First-principles data

DFT (r2SCAN) run on rhombohedral CaLaY2In8 (space group R3m, No. 160) finished: calculated bandgap = 0.0 eV
DFT (PBEsol) run on trigonal CsK2At3(10-10) surface (space group P-3m1, No. 164), t_film = 4.5 Å finished: calculated smallest direct gap = 2.555 eV
DFT (r2SCAN) run on cubic Mn3AuN (space group Pm-3m, No. 221), C_N, 1/8 substitution (remark: not the ground state) finished: unit cell dimension a = 4.022 Å, mean distance between the dopant and its 6 nearest neighbours = 2.004 Å, relative change in mean atomic volume = 0.245 %
DFT (LDA) run on orthorhombic AgCu7 (space group Fmmm, No. 69), Li_Ag, 1/4 substitution finished: DOS within ~0.4 eV of EF = 0.290 states/eV per atom
DFT (r2SCAN) run on monoclinic EuAg4In8 (space group C2/m, No. 12), V_In[0] (site 3 of 4), 26-site supercell finished: DOS within ~0.4 eV of EF = 0.559 states/eV per atom, degree of spin polarisation around EF = 41.79 %, total magnetization of the cell = 14.03 μB, largest single-site spin moment (m_max) = 6.538 μB
HSEsol run on tetragonal AgAu2InSb2 (space group P-4m2, No. 115), V_In[0], 24-site supercell finished: DOS within ~0.4 eV of EF = 0.316 states/eV per atom
HISS run on hexagonal LaIr3Zn2 (space group P6/mmm, No. 191), V_Ir[0], 36-site supercell finished: DOS within ~0.4 eV of EF = 0.422 states/eV per atom
DFT (r2SCAN) run on rhombohedral BaLa2Pt(11-20) surface (space group R-3m, No. 166), t_film = 8.4 Å finished: mean nearest-neighbour distance = 3.219 Å, vertical distance between the film's topmost and bottommost nuclei = 7.287 Å, shortest interatomic contact = 2.792 Å
MACE-MPA-0 (machine-learned potential) run on monoclinic Mn5Co2(100) surface (space group C2/c, No. 15), t_film = 10.7 Å finished: surface energy σ = 2.6 J/m^2
HISS run on WO2Cl2, S_Cl in a sheet, 25% S doping (remark: doubtful) finished: E_vac − E_VBM = 8.5 eV
DFT (r2SCAN) run on tetragonal Sc2RhZn(110) surface (space group P4/mmm, No. 123), t_film = 9.1 Å finished: calculated bandgap = 0.0 eV
r2SCAN+SOC run on hexagonal AuZn5 (space group P-62m, No. 189) finished: calculated bandgap = 0.0 eV
PET-OMAD-S (machine-learned potential) run on tetragonal Zr4Ag4Si3Ge5 (space group I4mm, No. 107) finished: enthalpy of formation = -0.5 eV/atom
r2SCAN+SOC run on tetragonal Sc2RuBi (space group P4/mmm, No. 123) finished: cell volume per atom = 21 A^3/atom
MS-B86bl run on cubic Cs3CoH6 (space group Fm-3m, No. 225) finished: calculated smallest direct gap = 2.398 eV
DFT (r2SCAN) run on Pt2Cu3 (space group Pm), neutral Pt vacancy (site 1 of 4), 30-atom cell, Cu-rich finished: formation energy = 1.2 eV
PET-OMAD-S+D3(BJ) (machine-learned potential) run on InAl4P4As (space group R3m) (remark: without LO-TO splitting) finished: top zone-centre optical mode = 469 1/cm
DFT (r2SCAN) run on trigonal ZrNb2Si2C5 (space group P3m1, No. 156), As_C (next to 4 Nb), 1/20 substitution finished: unit cell dimension a = 3.288 Å, c-axis lattice parameter = 14.23 Å, mean distance between the dopant and its 4 nearest neighbours = 2.483 Å, relative change in mean atomic volume = 2.095 %
SOGGA run on CaPdAu (space group C2/m), Cd substituting for Au, 1 in 12 finished: DOS within ~0.4 eV of EF = 0.368 states/eV per atom
hybrid DFT (HSE06) run on tetragonal CaRh2Ge2 (space group I4/mmm, No. 139) finished: DOS within ~0.2 eV of EF = 0.225 states/eV per atom
TASK run on tetragonal In2Ga2BAs5(100) surface (space group I-4m2, No. 119), t_film = 7.9 Å finished: E_vac − E_VBM = 4.7 eV
BEEF-vdW run on Mg4Rh2PtAu (space group R-3m), (10-10) surface, 5.1 Å film finished: WF = 4.2 eV
hybrid DFT (HSE06) run on rhombohedral Y2PtTe(11-20) surface (space group R3m, No. 160), t_film = 8.3 Å (remark: doubtful: it includes the strain energy of another functional's geometry) finished: surface energy σ = 1.0 J/m^2
hybrid DFT (HSE06) run on trigonal CsVMo2O8 (space group P-3m1, No. 164) finished: largest single-site spin moment (m_max) = 1.792 μB
DFT (PBEsol) run on 3R-CuAlO2, Ti_Al, 1/16 substitution finished: total magnetization of the cell = 1 μB, largest single-site spin moment (m_max) = 0.623 μB
hybrid DFT (HSE06) run on hexagonal ScRh3B4 (space group P63/m, No. 176), V_B[0] (8-fold site), 32-site supercell finished: DOS within ~0.4 eV of EF = 0.198 states/eV per atom
r2SCAN+SOC run on tetragonal Hf5CuZn4(101) surface (space group P4/mmm, No. 123), t_film = 9.5 Å finished: WF = 4.1 eV
hybrid DFT (HSE06) run on triclinic FrAgSnCl5F (space group P1, No. 1) (remark: doubtful) finished: reciprocal of the direction-averaged inverse hole effective mass = 6.108 m0
rev-vdW-DF2 run on Ca2YZn3, (110)-oriented film, film thickness ~8 Å finished: DOS within ~0.2 eV of EF = 1.009 states/eV per atom
BEEF-vdW run on orthorhombic Y2CuGe6(010) surface (space group Amm2, No. 38), t_film = 8.0 Å finished: WF = 4.2 eV
TM run on hexagonal BaPdO3(10-10) surface (space group P63mc, No. 186), t_film = 19.6 Å finished: calculated bandgap = 1.4 eV
MACE-MPA-0+D3(BJ) (machine-learned potential) run on Cd3Zn2SSe4 (space group R3m) finished: lowest zone-centre optic mode frequency (negative when imaginary) = 20.62 1/cm